Ba2GeTe5 (space group Cm) was studied in r²SCAN+rVV10, where its B/G equals 3.05, its speed of sound (longitudinal) equals 2.60 km/s, its transverse sound velocity equals 1.24 km/s, its v_m equals 1.39 km/s, its θ_D equals 124 K and its lower limit of lattice thermal conductivity equals 0.25 W/m-K. Sr3Ga2SbO9 (space group P-3m1) was studied in r2SCAN meta-GGA, where its mean Bader effective charge Q_B of Sr equals 1.63 e, its mean Bader effective charge Q_B of Ga equals 2.05 e, its mean Bader effective charge Q_B of Sb equals 3.11 e and its mean Bader effective charge Q_B of O equals -1.35 e. Zn5Al7 (space group Pmm2, no. 25) was studied in r2SCAN meta-GGA, where its V/N equals 15.4 Å^3/atom. C5H13Cl3N2Zn (space group P21, no. 4) was studied in r²SCAN+rVV10, where its formation energy equals -0.44 eV/atom. Tl2Ho2USe6 (space group C2/m, no. 12) was studied in r²SCAN+rVV10, where its mean Bader atomic volume of thallium equals 32.1 Å^3, its mean Bader atomic volume of holmium equals 16.0 Å^3, its mean Bader atomic volume of uranium equals 20.7 Å^3 and its mean Bader atomic volume of selenium equals 35.5 Å^3. Within r2SCAN meta-GGA, PaTaO5 (space group C2/c) is found to have a computed minimum direct band gap of 3.19 eV and a computed E_g (with SOC) of 3.06 eV. Within r²SCAN with spin–orbit coupling, V2RuIr (space group Immm) is found to have a magnetic anisotropy energy density of 0.47 MJ/m³ and an E_MCA of 0.079 meV per magnetic atom. RbNa3Ga4Se6 (space group C2/m) was studied in r²SCAN+rVV10, where its electric field gradient V_zz at Rb equals -3.03 ×10²¹ V/m², its quadrupole asymmetry parameter for rubidium equals 0.27, its magnitude of e²qQ/h at the Rb site equals 9.77 MHz, its highest NQR transition frequency for Rb equals 4.95 MHz, its electric field gradient V_zz at Ga equals -8.50 ×10²¹ V/m² and its quadrupole asymmetry parameter for gallium equals 0.07.